the aqueous cleavage of the Si-H bond of SiH(SiH3)2-H (a cluster model of silicon) by HF, 2 further explicit waters, etchant at 1 mol/L, associative path by r2SCAN-D4/SMD//B3LYP-D4 (remark: this method missed its lab check) -> overall free-energy barrier ΔG‡ (25 °C, largest climb from the reactants or any earlier minimum) 110.8 kJ mol⁻¹, log10 of the pseudo-first-order Eyring rate constant per bond in s⁻¹ at 25 °C and 1 mol/L etchant -6.6
a-Ga-Zn-O (cation ratio Ga:Zn = 1:5), Zn atom (bonded to 4 O; 3.38 Å from the defect) at an O vacancy holding one H (charge +1; as H on metal; the missing O was bonded to 2 Ga and 1 Zn; nearest metals Ga at 1.9 Å, Ga at 2.0 Å, Zn at 2.6 Å, Zn at 3.0 Å and Zn at 3.4 Å) by r2SCAN meta-GGA (remark: not checked against measurements; a learned potential made the glass; without the cell's charged background, about 0.2 eV higher per unit of positive charge; with the core hole its sign may differ) -> Zn 1s binding energy shift without final-state effects, relative to the Zn average in the defect-free film -0.29 eV, Zn 1s BE shift (initial state only, same atom, defective minus pristine) 0.15 eV
hydroxylated monoclinic HfO2(-111), with 2.3 terminal OH and 2.3 bridging OH per nm², band of the bend of OH bonded to Hf and Ru (mixed with the antisymmetric Ru-C stretch of CH bonded to two C and Ru; the lower in wavenumber of 2 such; one mode per cell) at the reacting site after the step O-H* + Ru(EtCp)(dmpd) → O-Ru(EtCp)* + Hdmpd (dmpd = 2,4-dimethylpentadienyl), 1.3 nm² cell by r2SCAN+rVV10 (remark: the product may have lower forms) -> proportion of the band due to the named motion 21 %
non-crystalline In–Ga–Zn oxide with [In]:[Ga]:[Zn] = 1:2:1, O atom (neighbours Ga at 1.85 Å (which has 4 O), Ga at 1.86 Å (4 O), Zn at 2.00 Å (4 O); 3.36 Å from the defect) at an O vacancy (charge +2; the missing O was bonded to 2 Ga and 1 Zn; nearest metals Zn at 2.1 Å, Ga at 2.3 Å, Ga at 2.9 Å, Ga at 3.0 Å and Zn at 3.7 Å) by r2SCAN meta-GGA (remark: such values missed their lab check; a learned potential made the glass) -> ¹⁷O quadrupolar coupling constant C_Q -2.89 MHz, η (EFG) 0.77
non-crystalline In–Ga–Zn oxide with [In]:[Ga]:[Zn] = 2:3:1, O atom (bonded to 1 In, 1 Ga and 1 Zn; 2.89 Å from the defect) at an O vacancy holding one H (charge +1; as H on metal; the missing O was bonded to 1 In, 2 Ga and 1 Zn; nearest metals Ga at 1.8 Å, Zn at 2.2 Å, In at 2.4 Å, Ga at 3.1 Å and Zn at 3.5 Å) by r2SCAN meta-GGA (remark: such values missed their lab check; a learned potential made the glass; includes a lasting rearrangement of the glass) -> ¹⁷O quadrupolar coupling constant C_Q 6.63 MHz, η (EFG) 0.84
zinc blende gallium arsenide (F-43m), Si–H defect pair (Si_Ga–H_i), lowest-energy configuration for each charge state by DD-r2SCAN (remark: the pair may not be bound) -> ε(0/+2) − Ev 0.21 eV, rate of change with pressure of ET − EV for the (+2/0) level -41 meV/GPa, linear pressure coefficient of E_CBM − ε(+2/0) 154 meV/GPa
hydroxylated α-Al2O3(0001), with 15.3 bridging OH per nm², surface O atom (bonded to 2 Al, and to Al of the adsorbate; level with the adsorbate-free surface's top heavy atom; one of 2 alike) beside the adsorbed product of the step (O)2AlCl* + H2O → (O)2Al(OH)* + HCl (earlier: AlCl3 monomer binds at O-H and loses Cl as HCl, then the grafted group loses Cl as HCl to another O-H), coverage 0.73 per nm² by r2SCAN ΔSCF on r2SCAN+rVV10 geometries (remark: its lab check passed, but had no case like this; the product may have lower forms) -> O 1s core ionization energy (relative to the vacuum level of the surface with no adsorbate, calibrated using one experimental peak) 534.10 eV, ΔEB(O 1s) relative to the substrate line -0.14 eV, initial-state contribution to the substrate-referenced oxygen 1s binding-energy shift -0.65 eV, final-state relaxation term in BE(O 1s) − BE(substrate O 1s) 0.51 eV
OH-terminated α-cristobalite SiO2(101) with 4.9 single Si-OH groups per nm², band of the Si-O stretch of OH bonded to Si (the higher in wavenumber of 2 such; 3 modes per cell) at the reacting site after the step O-SiMe3* + Sn(NMe2)4 → O-Sn(NMe2)3* + SiMe3(NMe2) (earlier: SiMe3(NMe2) binds at O-H and loses NMe2 as HNMe2), computational cell 1.6 nm² in area by GGA-PBEsol (remark: not checked against measurements; the product may have lower forms) -> infrared intensity I⊥ (per cell, field perpendicular to the surface plane) 200 km/mol
wurtzite gallium nitride (P6_3mc), B–Sc defect pair (B_Ga–Sc_Ga), lowest-energy configuration for each charge state by HSE06 hybrid DFT (remark: not checked against measurements) -> P_min (q = +1, EF at VBM), lowest principal value of the elastic dipole tensor Pij (P > 0 for expansion) -6.6 eV, middle eigenvalue of the elastic dipole tensor, charge state +1, EF at the valence band maximum (positive for lattice expansion) -3.5 eV, maximum principal elastic dipole, charge +1, EF − E_VBM = 0 (positive for expansion) 8.3 eV
MoN (Pnma), interstitial P, another low site, P takes a site of N and pushes that atom out, P next to 6 Mo and 7 N, host N displaced off the lattice sites, 0.07 Å from the nearest ideal N site by PBEsol on rescaled r2SCAN geometries (remark: not checked against measurements; the small cell strains the interstitial, raising its energy) -> relative energy E_rel with respect to the site most favoured by r2SCAN (P with 6 Mo and 7 N neighbours, host N pushed off its lattice site, no zero-point correction) 0.40 eV
4H-silicon carbide, Cl–H defect pair (Cl_C–H_i), at the h site of C, total magnetic moment 0 μ_B for q = 0 and 1 μ_B for q = -1 by HISS (remark: depends on the cell's size) -> configuration-coordinate difference ΔQ between the q = 0 and q = -1 equilibrium geometries 1.55 amu^½ Å, largest atom displacement on changing charge state, 0/-1 0.27 Å
tetragonal SrTiO3 (I4/mcm), Os on Ti's site, charge +1, spin 3/2, about C1 symmetry, nucleus: O with 1 Os at 1.95 Å, 1 Ti at 2.00 Å and 2 Sr at 2.69 to 2.78 Å, 1.95 Å from the atom with the most spin by DD-PBE0 on HSE06 geometries (remark: some of the distortion may be the host's own) -> ¹⁷O A_iso -1.45 MHz, ¹⁷O dipolar hyperfine coupling T (A∥ = a_iso + 2T) 3.57 MHz, CQ(¹⁷O) -3.87 MHz, site spin magnetisation (Voronoi-cell integration) 0.139 electrons
AlAs (F-43m), Mn on Al's site at the As core of the 30° Shockley partial, Burgers vector 1/6⟨112⟩, line along ⟨110⟩, glide plane (111), core structure: glide set, with its core atoms paired along the line, one defect per 16.1 Å of line by r2SCAN meta-GGA -> nearest-neighbor distance of Mn in bulk, q = -1 2.51 Å, Lowdin charge of Mn, bulk defect in charge state -1 1.09 e, Hirshfeld-projected atomic moment of manganese in the bulk for defect charge -1 4.40 μ_B
the second intermediate in the aqueous cleavage of the Hf-O bond of Hf(OH)3-OTi(OH)3 (a cluster model of doped or mixed HfO2) by H2O2 (keeping its O-O bond), 3 further explicit waters, etchant at 1 mol/L, a path on which the metal first binds the new group; at this point: with the bond whole and a new group other than water on the metal by ωB97M-V/SMD//B3LYP-D4 -> Hf-O WBO (bond to leaving group) 0.54
an O vacancy in amorphous In-Ga-Sn oxide (In:Ga:Sn = 4:1:1), mean over 3 sites with 2 In + 1 Ga around the O site by HSE06 hybrid DFT (remark: a learned potential made the glass; not checked against measurements; the RPA puts such levels lower in energy; leaves out sites that trap nothing; some of its traps are shallow in r2SCAN, and may ionise in a larger cell) -> Ec − ε(0/+2) -0.37 eV, energy separation EC − ET for the +2/0 transition, each charge state having made any downhill hop -0.65 eV, +2/0 transition level below the conduction band, with both charges kept at one site -0.07 eV
gaseous C2H5F, name: fluoroethane by binary-encounter-Bethe (BEB) theory on G0W0 levels//ωB97X-D3(BJ) (remark: not checked against measurements) -> electron kinetic energy at the ionisation cross-section peak (E_peak) 89 eV
Si (silicon) (Fd-3m), interstitial Ar at the perfect screw dislocation, Burgers vector 1/2⟨110⟩, line along ⟨110⟩, core structure: glide set, reconstructed with a double period, one defect per 15.4 Å of line by r2SCAN meta-GGA -> nearest-neighbor distance of Ar at the dislocation core, charge state 0 2.95 Å, Loewdin partial charge of the argon atom at the dislocation core, for overall defect charge 0 0.12 e, core-centre distance of the minimum-energy site, charge 0 3.3 Å, excess Voronoi volume, in the undecorated dislocation core, of the lowest-energy site for defect charge 0 2.0 %
isolated B adatom on Pd(100) by GGA-PBEsol -> nearest-neighbor Pd distance at the lowest-energy site 2.02 Å, adatom height at the lowest-energy site, relative to the outermost atom of the clean surface 0.21 Å, Bader charge at the most stable site 0.45 e, Hirshfeld spin moment (absolute value) of the adsorbed atom at its global-minimum adsorption site 0.00 μ_B
clean Cu(111) surface, intact adsorbed CH3Cl, coverage = 1.14/nm2 by r2SCAN on r2SCAN+rVV10 geometries -> electron work function (EWF) with adsorbate 4.08 eV
Si-rich a-SiN:H with 13 at.% H (Si52N56H16 model), reaction Si-Si + NH3 → Si-NH2 + H-Si of one molecule with one Si-Si bond, one site selected for a low-lying transition state, d(Si–Si) = 2.6 Å, attacked Si with 2 N and 2 Si neighbors, leaving Si with 1 N and 3 Si, ∠ at the latter = 109°, 112° and 126° from this bond by PBE0-D3(BJ) on r2SCAN+rVV10 geometries (remark: barely checked against measurements; the glass is a bond-switching model; probably about 0.2 eV too low, to judge by coupled cluster on molecules; a higher saddle may lie on the way) -> transition-state energy relative to the gas-phase molecule and pristine glass 0.35 eV, ETS − E(lowest state of the molecule beside the bond) 1.01 eV
B1 magnesium oxide, B–Na defect pair (B_Mg–Na_Mg), charge -1, spin 1/2, about Cs symmetry, nucleus: O with 1 B at 1.52 Å, 4 Mg at 2.08 to 2.44 Å and 1 Na at 2.19 Å, 1.52 Å from the atom with the most spin, mean of 2 alike by r2SCAN on HSE06 geometries (remark: in a test radical the isotropic part was over 25% off the all-electron value) -> ¹⁷O A_iso -67.6 MHz, ¹⁷O dipolar hyperfine coupling T (A∥ = a_iso + 2T) -5.85 MHz
MFM capacitor at V = 0 (film: Pca21 Hf0.5Zr0.5O2 (001), both electrodes: Mo (110)), 8 cation planes thick, ordered alloy, bcc Mo strained to fit the film, abrupt single-domain model, polarization counted from cubic fluorite, with Hf in place of all the outermost cations at its top interface by TASK on r2SCAN+rVV10 geometries (remark: not checked against measurements; such voltages were far off in lab checks, mostly with the wrong sign) -> built-in potential Vbi (n-type Schottky barrier at the top electrode minus that at the bottom, at D = 0) -0.06 V
cadmoselite (cadmium selenide), substitutional Bi on the Cd site (Bi_Cd), at the chemical-potential limit giving the lowest formation energy, Δμ(Bi) = 0 eV, Δμ(Cd) = -0.72 eV (elemental references) by r2SCAN+rVV10 with HSE06 band edges + a hydrogenic model with r2SCAN's band mass (remark: not checked against measurements) -> E_form at the VBM (q = 0) 1.23 eV
clean rutile TiO2(110), Ti atom (in Cl3Ti; bonded to 3 Cl, and to 3 O of the surface) of the adsorbed product of the step TiCl4 → TiCl3* + Cl*, coverage = 0.87/nm2 by r2SCAN ΔSCF on r2SCAN+rVV10 geometries (remark: its lab check passed, but had no case like this; the product may have lower forms; less sure for a transition metal in a compound) -> ΔEB(Ti 2p3/2) relative to the substrate line -0.17 eV, initial-state contribution to the substrate-referenced titanium 2p3/2 binding-energy shift -0.15 eV, final-state relaxation term in BE(Ti 2p3/2) − BE(substrate Ti 2p3/2) -0.02 eV
MgAl2O4 spinel (Fd-3m), interstitial W by r2SCAN with HSE06 band edges (remark: a lower state may be missing; an unsure finite-size correction) -> 0–0 transition energy for electron capture starting from charge state +4 4.52 eV, dFC (electron capture, initial charge state +4) 1.20 eV, mean phonon energy Eph for capture of an electron by the +4 charge state 91 meV, lower-bound Huang-Rhys factor for capture of an electron by the defect with charge +4 13.2, classical barrier for nonradiative electron capture in the +4 charge state 2.29 eV, emission FWHM at 300 K for electron capture in charge state +4 0.80 eV
a-In-Zn-O (cation ratio In:Zn = 5:1), O atom (bonded to 2 In and 1 Zn; 2.98 Å from the defect) at interstitial H (charge +1; as a hydroxyl; nearest metals In at 2.5 Å, In at 2.6 Å, In at 2.7 Å, In at 2.8 Å and In at 3.2 Å) by HSE06 on r2SCAN geometries (remark: such values missed their lab check; a learned potential made the glass) -> ¹⁷O quadrupolar coupling constant C_Q 6.59 MHz
amorphous In-Zn oxide (In:Zn = 1:3), Zn atom (bonded to 4 O; 3.30 Å from the defect) at interstitial H (charge -1; as a hydroxyl; nearest metals Zn at 2.4 Å, Zn at 2.9 Å, In at 2.9 Å, Zn at 2.9 Å and In at 3.0 Å) by LAK on r2SCAN geometries (remark: such values missed their lab check; a learned potential made the glass; it may ionize in a larger cell; metals trap two of the electrons, and in HSE06 such forms are almost never as stable as charge +1; includes a lasting rearrangement of the glass) -> ⁶⁷Zn quadrupole coupling constant (C_Q) 37.4 MHz
aqueous-phase scission of the germanium–oxygen bond in Ge(OGeH3)(OH)2-OGeH3 (a molecular model for GeO2) by H2O2 (whose oxygen–oxygen bond stays intact), with 3 extra explicit water molecules and 1 M etchant, via an associative route by ωB97M-V/SMD//B3LYP-D4 (remark: this method missed its lab check; the change with temperature is unreliable) -> overall free-energy barrier ΔG‡ (80 °C, largest climb from the reactants or any earlier minimum) 70.1 kJ mol⁻¹, log10 of the pseudo-first-order Eyring rate constant per bond in s⁻¹ at 80 °C and 1 mol/L etchant 2.5
O-vacancy center plus extra Cl in the near-interface region of the Al2O3/Si(001) structure, d = 0.2 Å from interface 1 (upper Si(001)/a-Al2O3 interface) into amorphous Al2O3 by HISS (remark: one site in one model; not checked against measurements) -> passivation energy relative to Cl2 molecules (negative if exothermic) with the Fermi level at Si midgap -0.46 eV, reaction energy ΔE of defect + HCl → passivated defect + 1/2 H2 (Fermi level at Si midgap, negative when exothermic) 0.56 eV
third intermediate in the aqueous cleavage of the Si-N bond of Si(NHSiH3)2(NH2)-NHSiH3 (a cluster model of silicon nitride) by HF2⁻ with NH4⁺, 3 further explicit waters, etchant at 1 mol/L, its parts already together, associative path; at this point: adduct by B3LYP-D4/C-PCM -> Si-N bond distance (bond to the leaving group) 2.019 Å, interatomic distance between Si and F in the new bond 1.742 Å, ∠(new ligand–central atom–leaving group) 179 degrees
Ni(CH2CHCH2)2* → Ni(CH2CHCH2)* + CH2CHCH2* on CH3CH(CH2)CH3-precovered (2.1 nm⁻²) Al/Ni-terminated NiAl(110), slab area 0.94 × 10⁻¹⁴ cm² per cell by r2SCAN+rVV10//rev-vdW-DF2 (remark: the same calculation in rev-vdW-DF2 missed its lab check on clean surfaces' barriers) -> intrinsic activation energy of the surface step, from the adsorbed reactant 0.55 eV, ETS − E(gas-phase reactant) -0.76 eV, ΔΔE_TS (covered − clean, each vs. gas phase) 0.12 eV
gaseous In(allyl)2, name: bis(allyl)indium by binary-encounter-Bethe (BEB) theory on G0W0 levels//ωB97X-D3(BJ) (remark: not checked against measurements) -> total electron ionization cross section at 50 eV 21.0 Å², total electron ionization cross section at 70 eV 21.8 Å², total electron ionization cross section at 100 eV 21.0 Å², total electron ionization cross section at 200 eV 16.5 Å², total electron ionization cross section at 500 eV 9.73 Å², total electron ionization cross section at 1000 eV 5.92 Å²